Crystal  Case  Functional  Remark  Polar displacement at the film center normalized to the bulk value (along the bulk polar direction) [%]  Size of the in-plane polar shift between the cation and anion sublattices in the middle of the film [angstrom]  Cation off-centring towards the positive face, measured relative to the anions at the film centre [angstrom]
a free-standing (011) film of 8 cation layers cut from polar orthorhombic (Pca21) ZrO2  polar axis c, with 2 × (OH⁻ added on the positive face and H⁺ added on the negative face) per 38 Å² cell  r2SCAN+rVV10  not checked against measurements  190  0.377  0.398